Simulation summary

compound & space group & functional & result \\
\hline
C6H6O2S & P21/c & r2SCAN+rVV10 shifted to the HSE06 gap & long-wavelength limit of the optical refractive index n∞ 1.94; high-frequency relative permittivity 3.76; refractive index n (λ = 589 nm) 2.08; double refraction at long wavelengths 0.241; birefringence at 589 nm 0.394; Abbe coefficient 6.8 \\
LiScS₂ & R3̄m, No. 166 & r2SCAN shifted to the HSE06 gap & long-wavelength limit of the optical refractive index n∞ 2.43; high-frequency relative permittivity 5.91; refractive index n (λ = 589 nm) 2.58; double refraction at long wavelengths 0.144; birefringence at 589 nm 0.192; direct-transition absorption onset at α = 1 × 10⁴ cm⁻¹ 3.64 eV \\